[DFT (PBEsol)] RaGa2H6 [R3m]: mean atomic volume = 16.6 Å³ per atom
[PET-OMAD-S (machine-learned potential)] orthorhombic AuAg₃Sr₄P₂Sb₂ [Imm2, orthorhombic]: mean atomic volume = 25.1 Å³ per atom